First-principles data

When L12 MgAg3 (Pm-3m) ((001) top surface, current in that plane and perpendicular to [100], single crystal with fully diffuse surfaces) is calculated with r²SCAN + a Boltzmann size-effect model (remark: not checked against measurements; its bulk resistivity comes from a calculation that missed its lab check), the resistivity at 295 K for a film thickness of 5 nm is 8.19 μΩ cm, the resistivity at 295 K for a film thickness of 10 nm is 5.97 μΩ cm and the resistivity at 295 K for a film thickness of 20 nm is 4.63 μΩ cm.

We ran RPBE + a Boltzmann size-effect model on ScRu3C (Pm-3m) (averaged over orientations, single crystal with fully diffuse surfaces) (remark: not checked against measurements; its bulk resistivity comes from a calculation that missed its lab check) and found that its resistivity at 295 K for a film thickness of 5 nm is 32.9 μΩ cm, its resistivity at 295 K for a film thickness of 10 nm is 26.1 μΩ cm, its resistivity at 295 K for a film thickness of 20 nm is 22.5 μΩ cm and its resistivity at 295 K for a film thickness of 50 nm is 20.5 μΩ cm.

When W2CoB2 (Immm) ((110) top surface, current in that plane and perpendicular to [1-11], single crystal with fully diffuse surfaces) is calculated with r²SCAN + a Boltzmann size-effect model (remark: not checked against measurements; its bulk resistivity comes from a calculation that missed its lab check), the resistivity at 295 K for a film thickness of 5 nm is 29.8 μΩ cm, the resistivity at 295 K for a film thickness of 10 nm is 24.2 μΩ cm and the resistivity at 295 K for a film thickness of 20 nm is 21.3 μΩ cm.

We ran r²SCAN+SOC + a Boltzmann size-effect model on beta′-ZnAg (Pm-3m) (averaged over orientations, single crystal with fully diffuse surfaces) (remark: not checked against measurements; its bulk resistivity comes from a calculation that missed its lab check) and found that its resistivity at 295 K for a film thickness of 5 nm is 13.0 μΩ cm, its resistivity at 295 K for a film thickness of 10 nm is 9.36 μΩ cm, its resistivity at 295 K for a film thickness of 20 nm is 7.38 μΩ cm and its resistivity at 295 K for a film thickness of 50 nm is 6.17 μΩ cm.

We ran r²SCAN + a Boltzmann size-effect model on D022 niobium trialuminide (I4/mmm) ((101) top surface, current in that plane and perpendicular to [010], single crystal with fully diffuse surfaces, D022 structure) (remark: not checked against measurements; its bulk resistivity comes from a calculation that missed its lab check) and found that its resistivity at 295 K for a film thickness of 5 nm is 89.6 μΩ cm, its resistivity at 295 K for a film thickness of 10 nm is 60.3 μΩ cm and its resistivity at 295 K for a film thickness of 20 nm is 43.1 μΩ cm.

We ran PBEsol + a Boltzmann size-effect model on hexagonal Ag$_5$Ba (P6/mmm) (averaged over orientations, single crystal with fully diffuse surfaces) (remark: not checked against measurements; its bulk resistivity comes from a calculation that missed its lab check) and found that its resistivity at 295 K for a film thickness of 5 nm is 47.5 μΩ cm, its resistivity at 295 K for a film thickness of 10 nm is 38.1 μΩ cm, its resistivity at 295 K for a film thickness of 20 nm is 33.2 μΩ cm and its resistivity at 295 K for a film thickness of 50 nm is 30.3 μΩ cm.

We ran r²SCAN + a Boltzmann size-effect model on L12 trinickel silicide ((001) top surface, current along [100], single crystal with fully diffuse surfaces) (remark: not checked against measurements; its bulk resistivity comes from a calculation that missed its lab check) and found that its resistivity at 295 K for a film thickness of 5 nm is 52.0 μΩ cm, its resistivity at 295 K for a film thickness of 10 nm is 44.4 μΩ cm and its resistivity at 295 K for a film thickness of 20 nm is 40.0 μΩ cm.

When CaCu5-type Cu$_5$Sr ((10-10) top surface, current in that plane and perpendicular to [0001], single crystal with fully diffuse surfaces) is calculated with r²SCAN + a Boltzmann size-effect model (remark: not checked against measurements; its bulk resistivity comes from a calculation that missed its lab check), the resistivity at 295 K for a film thickness of 5 nm is 22.4 μΩ cm, the resistivity at 295 K for a film thickness of 10 nm is 18.6 μΩ cm and the resistivity at 295 K for a film thickness of 20 nm is 16.3 μΩ cm.